{"compound": "MgO", "space_group": "Fm-3m", "system": "N on O's site next to a vacancy of O, in the lowest form on its migration path", "method": "r²SCAN", "remark": "a rival form or path lies close; not checked against measurements", "relaxation volume in charge state -1 with the Fermi level at the valence band maximum [Å^3]": 6.9, "trace of the relaxation volume tensor for q = -1, EF at the CBM [Å^3]": -2.9}
{"compound": "Cu diffusion along the Σ5 (001) twist grain boundary in fcc Rh", "method": "PBEsol", "remark": "the same calculation in r2SCAN missed its lab check; may depend on the cell's width", "barrier to copper migration by an interstitial or interstitialcy mechanism along [310] [eV]": 0.61, "barrier to copper migration by an interstitial or interstitialcy mechanism along [-130] [eV]": 0.61}
{"compound": "amorphous In-Zn oxide (In:Zn = 1:5)", "system": "O atom (bonded to 4 Zn; 2.67 Å from the defect) at an O vacancy (charge +2; the missing O was bonded to 4 Zn; nearest metals Zn at 1.9 Å, Zn at 1.9 Å, Zn at 2.1 Å, Zn at 2.3 Å and Zn at 3.4 Å)", "method": "LAK on r2SCAN geometries", "remark": "such values missed their lab check; a learned potential made the glass; includes a lasting rearrangement of the glass; the sign means little, as η is near 1", "¹⁷O quadrupolar coupling constant C_Q [MHz]": 3.44}
{"compound": "the gas-phase dissociative ionization e⁻ + PtF(acac) → PtF + acac⁺ (rearranged) + 2 e⁻", "system": "acac: acetylacetonato", "method": "B2GP-PLYP-D3(BJ)//ωB97X-D3(BJ)", "remark": "not checked against measurements", "thermodynamic energy threshold E_thr at 0 K [eV]": 12.26}
{"compound": "single Mn adatom at a close-packed step of Ir(100)", "method": "transition-state theory on r2SCAN+rVV10", "remark": "this method missed its lab check on barriers", "k_terrace per path for hopping (T = 25 °C) [s⁻¹]": 0.93, "k_terrace per path for hopping (T = 100 °C) [s⁻¹]": 310, "k_terrace per path for hopping (T = 250 °C) [s⁻¹]": 240000, "k_terrace per path for hopping (T = 400 °C) [s⁻¹]": 9.5e+06}
{"compound": "Ga2O3 with an amorphous structure", "system": "O atom (of those within 4 Å) whose 1s level changes most at an O vacancy holding one H (charge +1)", "method": "r²SCAN", "remark": "such values missed their lab check; a learned potential made the glass; some sites include a lasting rearrangement of the glass", "¹⁷O C_Q magnitude (mean of 24 sites) [MHz]": 5.66, "¹⁷O NMR quadrupolar coupling magnitude abs(C_Q), lowest of 24 sites [MHz]": 2.50, "unsigned ¹⁷O QCC (C_Q), max. over 24 sites [MHz]": 7.37, "SD (1σ) of abs(C_Q) for ¹⁷O over 24 sites [MHz]": 1.06}
{"compound": "AlIr", "space_group": "#221", "system": "Zn diffusing by the vacancy mechanism, substitutional on the Al site, paired with V_Al", "method": "r²SCAN", "QB(Zn, TS) from Bader charge analysis [e]": 0.62, "μ(Zn) at the transition state [μB]": 0, "relaxation volume at the saddle point [Å^3]": 0.3, "shortest Zn-Ir interatomic distance at the saddle point [Å]": 2.59, "shortest Zn-Al interatomic distance at the saddle point [Å]": 2.96}
{"compound": "gaseous RuCl3F", "method": "ωB97M-V//ωB97X-D3(BJ)", "remark": "a ground state's spin is unsure", "relative energy of the triplet state (singlet taken as zero) [kJ mol⁻¹]": 20.1, "energy of the quintet relative to the singlet [kJ/mol]": 15.4}
{"compound": "polar orthorhombic (Pca21) HfO2 with Sc on 6.25% of the cation sites and compensating vacancies on 1.56% of the O sites", "system": "clamped to the polar phase's (001) plane at -1% biaxial strain, in its own lowest orientation, one quasi-random Hf30Sc2O63 cell", "method": "LDA", "remark": "not checked against measurements", "pseudocubic lattice parameter, shortest axis [Å]": 4.927, "second-longest pseudocubic lattice parameter [Å]": 5.043, "max(apc, bpc, cpc) [Å]": 5.123}
{"compound": "rutile tin dioxide", "system": "Ca atom occupying a Sn lattice site, overall spin moment 1 μB when the defect charge is -1, 0 μB when it is -2", "method": "r²SCAN", "remark": "this method missed its lab check", "ε(2−/1−) − Ev [eV]": 0.50, "Ec − ε(2−/1−) [eV]": 1.27}
{"compound": "H transfer from adsorbed SiH2CH2CHCH2 to the Ni/Si-terminated NiSi(010) surface (unit cell with b < a < c) to give SiHCH2CHCH2* and H*", "method": "harmonic transition-state theory on rev-vdW-DF2", "remark": "this method missed its lab check on barriers", "decadic logarithm of the forward rate coefficient in s⁻¹ at 200 °C": 11.3, "decadic logarithm of the forward rate coefficient in s⁻¹ at 300 °C": 11.7, "decadic logarithm of the forward rate coefficient in s⁻¹ at 400 °C": 11.9, "lg(k_rev/s⁻¹) at 300 °C, site-normalised, unit coverages": 9.6}
{"compound": "4H-silicon carbide", "system": "Mg atom occupying a Si lattice site adjacent to a Ti atom occupying a Si lattice site, lowest formation energy configuration for each q", "method": "HSE06", "remark": "the spin is unsure; not checked against measurements", "Ω_rel at q = 0 [Å^3]": 12.8, "strain derivative of the formation energy in charge state 0 under tensile biaxial strain in the (001) plane [meV/%]": -348, "minimum ∂E_form/∂ε over orientations, uniaxial tension along [100] with lateral relaxation, charge state 0 [meV/%]": -160, "dE_f/dε for uniaxial stress ∥ [100] (ε > 0 in tension, q = 0, max. over orientations) [meV/%]": -118}
{"compound": "Al(C2H5)(acac) adsorbed on Al/Cu-terminated θ-CuAl2(101)", "system": "acac: acetylacetonate", "method": "rev-vdW-DF2", "net QTAIM charge on the adsorbate [e]": -0.99, "ΔΦ_ads at an area of 1.88 nm² per adsorbate [eV]": -0.38, "highest harmonic vibrational frequency of the adsorbate [cm^-1]": 3062}
{"compound": "oxygen vacancy near the a-La2O3/a-SiO2 interface", "system": "3.1 Å into the amorphous La2O3 from interface 1, total charge 0, reaction: the O vacancy + H2 → 2 H on its cations", "method": "r²SCAN", "remark": "one path at one site in one model; a lower spin state wasn't relaxed; no saddle lies above both ends; only H's modes are counted; not checked against measurements", "zero-point energy correction to the forward activation energy, with hydrogen [eV]": -0.034, "forward-barrier shift from zero-point motion with deuterium [eV]": -0.024, "ZPVE correction to the reverse reaction barrier with H [eV]": 0.094, "ZPE(transition state) − ZPE(final state) for deuterium [eV]": 0.066, "ZPE(final state) − ZPE(initial state), H isotope [eV]": -0.127, "ZPE correction to ΔE_rxn with D in place of H [eV]": -0.090}
{"compound": "O vacancy defect near the polar-face SiO2/4H-SiC interface, model no. 3", "system": "0.6 Å into the amorphous SiO2 from interface 2, the C face, (000-1), of 4H-SiC against SiO2, total charge 0, reaction: Si-C + HF → Si-F + H-C", "method": "RPBE + transition-state theory with a kT/h prefactor", "remark": "one path at one site in one model; may include a change elsewhere in the stack; not checked against measurements", "log10 of the zero-point-energy-corrected forward reaction frequency in Hz (s⁻¹) at 125 °C": -18.1, "log10 of the zero-point-energy-corrected forward reaction frequency in Hz (s⁻¹) at 400 °C": -5.2, "zero-point-corrected log10 of the reverse reaction rate in s⁻¹ at 125 °C": -27.0, "zero-point-corrected log10 of the reverse reaction rate in s⁻¹ at 400 °C": -10.5}
{"compound": "HfO2/SiO2 on Si(110)", "system": "O atom (bonded to 4 Hf at 2.03 to 2.77 Å; 2.6 Å from the defect's centre; 1.1 Å into the amorphous HfO2 from the SiO2/HfO2 interface nearest the channel's upper face) at an O vacancy (charge 0; 1.5 Å into the amorphous HfO2 from the SiO2/HfO2 interface nearest the channel's upper face) in a stack", "method": "r2SCAN ΔSCF on HSE06 geometries", "remark": "atoms' shifts narrowly missed their lab check; one small model of the interface; includes this model's interface dipole", "shift in the oxygen 1s binding energy from its average in the interior of the amorphous SiO2 on the channel's upper face in the structure without the defect [eV]": -1.27}
{"compound": "a-InGaZnO (In:Ga:Zn = 2:3:1)", "system": "O atom (neighbours Ga at 1.82 Å (which has 4 O), Ga at 1.91 Å (5 O), In at 2.17 Å (6 O)), non-defective cell, melt-quench realization 6, spectrum broadened by 1 eV, photon energies calibrated using the experimental ZnO peak", "method": "r2SCAN with half a core hole", "remark": "such values missed their lab check; a learned potential made the glass", "photon energy at which the O K-edge absorption cross section first reaches 0.25 Mb [eV]": 532.60, "center of gravity of the O K-edge absorption from 528 to 548 eV [eV]": 539.35, "position of the 1st of 2 absorption peaks at the O K edge [eV]": 533.9, "energy of the 2nd of 2 maxima in the oxygen K-edge X-ray absorption spectrum [eV]": 540.0}
{"compound": "H/Si(110) at a coverage of one H on every top-layer Si atom", "system": "etch step (*Si)(*SiH)2Si(NH2) + HCl(g) → (*Si)(*SiH)SiCl(NH2) + *SiH2 (HCl breaking the Si-Si chain bond), lateral cell size: 1.25 nm²", "method": "r2SCAN+rVV10", "remark": "this method missed its lab check on barriers", "Ea (from the adsorbed state) [eV]": 1.65, "ETS (relative to separated reactants) [eV]": 1.23, "reverse activation energy [eV]": 0.46}
{"compound": "OsAl", "space_group": "Pm-3m", "system": "In on Os's site, rich limits set by the pure elements or spontaneous vacancies, ignoring other compounds", "method": "RPBE on r2SCAN geometries", "remark": "not checked against measurements", "dissolution energy of In from bulk In (Os-rich) [eV]": 1.34, "dissolution energy of In from bulk In (Al-rich) [eV]": 0.62}
{"compound": "C-type yttria", "system": "F atom occupying an O lattice site adjacent to a Ge atom occupying an Y lattice site, charge -1, spin 1/2, on the Y site with 6 O at a mean 2.28 Å, about C1 symmetry, nucleus: F with 3 Y at 2.20 to 2.38 Å, part of the defect, 2.93 Å from the atom with the most spin", "method": "PBEsol on HSE06 geometries", "remark": "in a test radical the isotropic part was over 25% off the all-electron value", "Fermi contact hyperfine constant for ¹⁹F [MHz]": -15.9, "anisotropic ¹⁹F hyperfine constant b (A∥ = a + 2b) [MHz]": -2.65}
{"compound": "anatase titanium dioxide", "space_group": "#141", "system": "Mg atom occupying a Ti lattice site adjacent to a N atom occupying an O lattice site, charge 0, spin 1/2, about Cs symmetry, nucleus: O with 1 N at 1.36 Å and 3 Ti at 2.06 to 2.60 Å, 1.36 Å from the atom with the most spin", "method": "DD-PBE0 on HSE06 geometries", "¹⁷O A_iso [MHz]": -26.6, "¹⁷O anisotropic HFCC A_aniso (A∥ = A_iso + 2A_aniso) [MHz]": -53.3, "nuclear quadrupole coupling constant of ¹⁷O [MHz]": -9.92, "spin-up minus spin-down electron count in the atom's Voronoi cell [electrons]": 0.297}
{"compound": "amorphous oxide of Ga and Zn in the atomic ratio 2:1", "system": "Ga atom (bonded to 4 O; 3.09 Å from the defect) at interstitial H (charge +1; as a hydroxyl; nearest metals Ga at 2.3 Å, Zn at 2.5 Å, Zn at 2.5 Å, Ga at 2.9 Å and Ga at 3.1 Å)", "method": "HSE06 on r2SCAN geometries", "remark": "such values missed their lab check; a learned potential made the glass", "⁷¹Ga QCC (C_Q) [MHz]": 19.4}
{"compound": "CH3CH(CH3)OH adsorbed on Ru(0001) precovered with 0.6 cymene per nm²", "system": "1.59 nm² cell, cymene: p-cymene", "method": "r2SCAN+rVV10//rev-vdW-DF2", "remark": "the same calculation in rev-vdW-DF2 missed its lab check on clean surfaces; the clean surface's cell may differ in width", "shift in adsorption energy vs. the clean surface (positive if weaker) [eV]": 0.07}
{"compound": "a-InGaZnO (In:Ga:Zn = 1:4:1)", "system": "O atom (bonded to 3 Ga; 2.74 Å from the defect) at an O vacancy holding two H (charge 0; as two H on metals; the missing O was bonded to 1 In, 1 Ga and 1 Zn; nearest metals Ga at 1.7 Å, Zn at 2.1 Å, In at 2.3 Å, Ga at 3.3 Å and Ga at 3.7 Å)", "method": "HSE06 on r2SCAN geometries", "remark": "such values missed their lab check; a learned potential made the glass", "¹⁷O quadrupolar coupling constant C_Q [MHz]": 6.21}